Calculated properties

crystal  space group  system  method  remark  result
N on O's site in amorphous In-Ga-Zn oxide (In:Ga:Zn = 5:1:3)  -  at an O site originally bonded to Ga at 1.85 Å, Zn at 1.94 Å, Zn at 1.95 Å  HSE06 (relaxed in HSE06)  a learned potential made the glass; not checked against measurements, and a related check on crystals missed; one site in one model  energy of reaction of ½N$_2$ with the oxygen vacancy of charge 0 to give a filled site of charge -1 (Fermi level at the bottom of the conduction band, negative if energetically favourable) -0.41 eV; energy of reaction of ½N$_2$ with the oxygen vacancy of charge +2 to give a filled site of charge -1 (Fermi level at the bottom of the conduction band, negative if energetically favourable) -0.23 eV
amorphous 1:3:2 indium-gallium-zinc oxide  -  12 In atoms, pristine, quenched model 2  r²SCAN  not checked against measurements; a learned potential made the glass  standard deviation of per-atom In 1s binding-energy shifts in the initial-state approximation 0.26 eV; most negative In 1s core-level binding-energy shift from the average (initial-state approximation) -0.45 eV; maximum initial-state In 1s binding-energy shift relative to the mean over these atoms 0.34 eV
the reaction TaNBr2* → TaBr2* + N* on N-terminated ε-TaN(10-11)  -  -  r2SCAN+rVV10//rev-vdW-DF2  the same calculation in rev-vdW-DF2 missed its lab check; the saddle has no imaginary mode on a rigid slab  intrinsic activation energy of the surface step, from the adsorbed reactant 1.81 eV
rutile-structured TiO$_2$ with Ti-site Si substitution (2 in 8 f.u.)  -  one SQS supercell relaxed to zero stress, Cm symmetry  r2SCAN+rVV10  not checked against measurements  fraction of O character at the top of the valence band 0.98; normalised weight w_Ti at the conduction band edge 0.90; normalised weight w_O at the conduction band edge 0.08
TiO$_2$ (amorphous)  -  reaction Ti-O + H2 → Ti-H + H-O of one molecule with one Ti-O bond, single representative site, r(Ti–O) = 2.22 Å, 6 O on the attacked Ti, 4 Ti on the leaving O, angles to the bond 101°/109°/141°  PBE0-D3(BJ) on r2SCAN+rVV10 geometries  a learned potential made the glass; reducing the cations instead may be far more favourable  calculated band gap E$_g$ at Γ for the transition structure 4.75 eV; calculated zone-center band gap of the reacted supercell 4.74 eV
Mo  No. 229  Cl in an interstitial position ($\mathrm{Cl_{i}}$), another low-energy configuration, Cl with 6 neighboring Mo, 1.58 Å from the closest Mo site of the perfect crystal  r2SCAN+rVV10 on rescaled r2SCAN geometries  not checked against measurements  energy relative to the most stable r2SCAN site (Cl with 4 Mo neighbors) excluding zero-point energy 0.12 eV
Li and V co-doped wurtzite AlN (4.17% and 4.17% of cation sites, respectively)  -  fully relaxed, one Al$_{44}$Li$_2$V$_2$N$_{48}$ SQS, uniform switching through the layered hexagonal (P6_3/mmc) structure  PBEsol  the same calculation in r2SCAN+rVV10 missed its lab check; real films switch at far lower fields  ideal coercive field from the steepest point of the switching energy profile, forward 21.0 MV/cm; intrinsic E$_c$ from the steepest slope of the path (backward) 19.4 MV/cm
Ga-doped polar orthorhombic ZrO$_2$ (Pca2₁) with Ga on 6.25% of cation sites and charge-compensating vacancies on 1.56% of O sites  -  (001)-oriented film, ε = -1% (biaxial), one Zr$_{30}$Ga$_2$O$_{63}$ special quasirandom structure, monodomain, x1 along the long cell axis, x3 along P referenced to fluorite  r2SCAN+rVV10  not checked against measurements  elastic tensor component C$_{44}$ 72 GPa; elastic tensor component C$_{55}$ 68 GPa; elastic tensor component C$_{66}$ 109 GPa
isolated neutral V–Ge atom pair  -  lowest-lying state found, central collision (b = 0), energy in the centre-of-mass frame  scalar-relativistic LDA  not checked against measurements  minimum interatomic separation R$_{min}$ in a collision at 1 eV 1.689 Å; minimum interatomic separation R$_{min}$ in a collision at 3 eV 1.614 Å; minimum interatomic separation R$_{min}$ in a collision at 10 eV 1.453 Å; minimum interatomic separation R$_{min}$ in a collision at 30 eV 1.243 Å; minimum interatomic separation R$_{min}$ in a collision at 100 eV 0.993 Å; minimum interatomic separation R$_{min}$ in a collision at 300 eV 0.757 Å
Ta at the Rh/α-Al$_2$O$_3$ coincidence phase boundary, (111) plane of Rh against the Al-terminated (0001) plane of α-Al$_2$O$_3$  -  one solute atom per 0.75 nm², with Al$_2$O$_3$ strained -2.2% and -2.2% to fit a 3:1 surface-cell match at 30° rotation  PBEsol  the same calculation in r2SCAN missed its lab check; an idealized interface, with no sites tried inside the Al2O3; the cell's two interfaces act on each other across the thin layer  change in Griffith work of interfacial separation per solute atom (Rice-Wang, negative if embrittling), solute on the rhodium fracture surface -0.06 eV
Y-doped polar orthorhombic HfO$_2$ (Pca2₁) with Y on 6.25% of cation sites and charge-compensating vacancies on 1.56% of O sites  -  (001)-oriented film, ε = -1% (biaxial), one Hf$_{30}$Y$_2$O$_{63}$ special quasirandom structure, monodomain, x1 along the long cell axis, x3 along P referenced to fluorite  r2SCAN+rVV10  not checked against measurements  elastic tensor component C$_{44}$ 94 GPa; elastic tensor component C$_{55}$ 92 GPa; elastic tensor component C$_{66}$ 134 GPa
O interstitial in 2:3:1 (In:Ga:Zn) amorphous In-Ga-Zn oxide  -  at a site where it rests at charge 0 as a peroxide ion, with O bonded to Ga at 1.91 Å, In at 2.13 Å, and O bonded to Zn at 2.05 Å, In at 2.25 Å, In at 2.62 Å  HISS  a learned potential made the glass; not checked against measurements, and a related check on crystals missed; one site in one model  trap depth E$_c$ − E$_t$ (0/2−) 1.40 eV; trap level E$_t$ − E$_v$ (0/2−) 2.04 eV
B-doped wurtzite GaN with B on 6.25% of cation sites  -  fully relaxed Ga$_{45}$B$_3$N$_{48}$ supercell, one special quasi-random structure  LDA  not checked against measurements  ε$_{11}$^S (static, ⊥ c) 9.81; static dielectric constant along c at fixed strain 10.82
gas-phase dissociative ionization e⁻ + pyridazine → C4H3N2 (SMILES [c]1ccnnc1) + H⁺ + 2 e⁻  -  -  r2SCAN-D4//ωB97X-D3(BJ)  -  thermodynamic threshold (T = 0 K) 18.07 eV
amorphous 1:1:4 indium-gallium-zinc oxide  -  O atom (bonded to 1 Ga and 3 Zn; 3.24 Å from the defect) at an O vacancy (charge 0; the missing O was bonded to 1 In, 1 Ga and 2 Zn; nearest metals Ga at 1.6 Å, Zn at 1.7 Å, In at 2.4 Å, Zn at 2.6 Å and Zn at 3.3 Å)  HSE06 on r2SCAN geometries  such values missed their lab check; a learned potential made the glass  ¹⁷O quadrupolar coupling constant C_Q -2.46 MHz
BN  No. 216  Co in an interstitial position ($\mathrm{Co_{i}}$)  r²SCAN  -  nearest-neighbor Co-B distance (charge state +3) 1.84 Å; nearest-neighbor Co-B distance (charge state +2) 1.79 Å; nearest-neighbor Co-B distance (charge state +1) 1.74 Å; nearest-neighbor Co-N distance (charge state 0) 1.76 Å; nearest-neighbor Co-N distance (charge state -1) 1.69 Å
wurtzite AlN  -  C in an interstitial position ($\mathrm{C_{i}}$)  HSE06  a lower state may be missing; the host's gap may be too narrow; this method missed its lab check  trap level E$_t$ − E$_v$ (4+/2+) 0.71 eV; trap depth E$_c$ − E$_t$ (4+/2+) 4.88 eV; trap level E$_t$ − E$_v$ (2+/1+) 2.09 eV; trap depth E$_c$ − E$_t$ (2+/1+) 3.51 eV; trap level E$_t$ − E$_v$ (1+/0) 2.85 eV; trap depth E$_c$ − E$_t$ (1+/0) 2.75 eV
adsorbate-free Ir(111)  -  intact adsorbed HCHO, surface coverage 0.98 nm⁻²  r2SCAN on r2SCAN+rVV10 geometries  at best metastable, as a reacted form is lower  surface work function in the presence of the adsorbate 5.32 eV
dried amorphous SiO2, with strained, exposed Si and 1.4 free OH per nm²  -  surface Si atom (bonded to 3 O, and to O of the adsorbate; 3.0 Å below the adsorbate-free surface's top heavy atom) beside reacted butanal (inserted into a surface Si-O bond), coverage 0.69 per nm²  PBEsol ΔSCF on r2SCAN+rVV10 geometries  its lab check passed, but had no case like this; one small patch, and a learned potential made the glass; the surface is metastable, as it has a lower form; other products may be lower  Si 2p3/2 core-level binding energy (CLBE, from the surface's pre-adsorption vacuum level, aligned to one measured peak) 108.52 eV; Si 2p3/2 binding energy shift relative to the substrate peak -0.05 eV
nonpolar layered hexagonal GaN in which the layers are held flat, zinc substitutes for 18.8% of the cations and 6.25% of the nitrogen sites are left empty to compensate  -  fully relaxed Ga$_{39}$Zn$_9$N$_{45}$ supercell, one special quasi-random structure  HSE06 on r2SCAN+rVV10 geometries  not checked against measurements  valence-band-edge shift from the wurtzite phase, referenced to the anions 0.13 eV; shift of the conduction band minimum from its wurtzite-phase value, referenced to the anions 0.00 eV
HF adsorbed on Si(100)-(2×1), with one F on each dimer atom  -  coverage 0.85 per nm², intact  RPA+rSE@PBEsol//r2SCAN+rVV10  not checked against measurements  E$_{ads}$ (negative for stable adsorption) -0.38 eV
InP  No. 216  Sn on In's site at the antiphase boundary on (110), after a lateral shift from the ideal structure, charge state +1  r²SCAN  not checked against measurements; the reference site may not be converged  ΔE$_{seg}$ (site adjacent to the fault plane, nearest position, negative = segregation favored) -0.323 eV
Rh/Rh(111), single adatom at an A-type step with alternating Rh and Sn edge atoms  -  -  transition-state theory on RPBE with PBEsol's prefactor  the same calculation in r2SCAN+rVV10 missed its lab check on barriers; the added element's arrangement is assumed  intralayer hop rate per path on the terrace, 25 °C 1.5e+10 s⁻¹; intralayer hop rate per path on the terrace, 100 °C 4e+10 s⁻¹
TiN(001)/monoclinic HfO$_2$(010)/TiN(001) capacitor  -  H on O's site (1.8 Å into the monoclinic HfO2(010) from the electrode's outer plane; nearest its centre are H at 0.0 Å, Ti at 1.9 Å and Hf at 1.9 Å) in a stack  PBEsol on r2SCAN geometries  atoms' shifts narrowly missed their lab check; one small model of the interface; the stack has a lower, rebuilt form  defect-induced initial-state Ti 2p core-level shift for one atom 3.2 Å from the defect center -0.07 eV; defect-induced initial-state Ti 2p core-level shift for one atom 3.4 Å from the defect center -0.14 eV; defect-induced initial-state O 1s core-level shift for one atom 3.4 Å from the defect center 0.09 eV
gas-phase dissociative electron attachment e⁻ + GeMe2(NH2) → GeMe2 + NH2⁻  -  -  ωB97M-V//ωB97X-D3(BJ)  not checked against measurements; a structure keeps a stray imaginary mode  thermodynamic threshold (T = 0 K) 1.80 eV
gaseous GeH2Et2  -  -  PBE0-D3(BJ)  -  μ 0.79 D; HOMO energy, E$_{HOMO}$ -7.79 eV; calculated ΔE$_{HOMO}$-LUMO 7.60 eV; ZPE 384.8 kJ mol⁻¹; absolute entropy at 298 K (standard state) 373 J/(mol K); ω of the strongest IR band (harmonic) 2108 cm-1
gas-phase reaction Zr(NMe2)3(Me-amd) → Zr(NMe2)3 + Me-amd  -  Me-amd: N,N'-dimethylacetamidinato  ωB97M(2)//PBE0-D3(BJ)  not checked against measurements  bond dissociation enthalpy, ΔH_298 452.6 kJ mol⁻¹
amorphous SiBCN with 8 at.% H (Si$_{28}$B$_{24}$N$_{54}$C$_8$H$_{10}$ model)  -  reaction B-N + NH3 → B-NH2 + H-N of one molecule with one B-N bond, for cleavage of one 1.51 Å bond chosen for its low final-state energy, with attack on B bound to 3 N and the leaving N bridging 1 B and 2 Si at 96° and 105° to the cleaved bond  r2SCAN+rVV10  the glass is a bond-switching model; other bonds change too; this glass's gap and easiest reactions may be those of defects; the search may have missed a lower form  zero-point vibrational energy (ZPVE) correction to the saddle-point energy relative to the free molecule and the gas-free glass 0.05 eV
gas-phase ion-pair formation e⁻ + SeMe(SiH3) → Se(SiH3)⁻ + CH3⁺ + e⁻  -  -  r2SCAN-D4//ωB97X-D3(BJ)  not checked against measurements  thermodynamic threshold (T = 0 K) 9.96 eV
zinc-blende GaP  No. 216  Sn substitutional on P ($\mathrm{Sn_{P}}$), 1×10²⁰ cm⁻³ of defects in the -1 charge state, neglecting phonon-carrier scattering  HSE06 (partly with r2SCAN force constants) + T-matrix and Boltzmann transport  the same calculation in r2SCAN missed its lab check on dopants that give free carriers; the defect's scattering is probably a little low  average phonon-defect scattering rate at 0.5 THz due to force-constant changes only 0.0035 ns⁻¹; average phonon-defect scattering rate at 1 THz due to force-constant changes only 0.064 ns⁻¹; average phonon-defect scattering rate at 1.5 THz due to force-constant changes only 0.44 ns⁻¹; average phonon-defect scattering rate at 2 THz due to force-constant changes only 2.6 ns⁻¹; average phonon-defect scattering rate at 3 THz due to force-constant changes only 60 ns⁻¹
amorphous Al$_2$O$_3$ film surface with an areal OH density of 7.2/nm²  -  reaction [C5H7O2]* + Mo(cht)(CO)3 → [C5H7O2]Mo(cht)(CO)2* + CO (Mo(cht)(CO)3 = tricarbonyl(cycloheptatriene)molybdenum) at a full inhibitor layer of acetylacetone (enol) (bound by Hacac + OH* → C5H7O2* + H2O; 3.6 per nm²), less one molecule per cell,, surface cell area 1.11 nm², p = 10 Pa  transition-state theory on r2SCAN+rVV10  not checked against measurements; a lower path may exist; from a constrained structure, not a true saddle; one patch of a glass that a learned potential made; the slab has a lower form; the top may be a constrained point on the way into the layer; with estimated vibrations  log10 of the net turnover frequency in s⁻¹ at 150 °C, neglecting competing reactions -27.2; log10 of the net turnover frequency in s⁻¹ at 250 °C, neglecting competing reactions -22.4; log10 of the net turnover frequency in s⁻¹ at 350 °C, neglecting competing reactions -19.2
gas-phase reaction Hf(MeCp)2Me(OMe) + HF → Hf(MeCp)2F(OMe) + CH4  -  -  ωB97M-V//PBE0-D3(BJ)  -  reaction enthalpy change, ΔH$_{rxn}$ (298 K) -205.8 kJ mol⁻¹; reaction free energy at 298 K and 1 bar -206 kJ mol⁻¹; reaction free energy at 500 K and 1 bar -206 kJ mol⁻¹; reaction free energy at 700 K and 1 bar -204 kJ mol⁻¹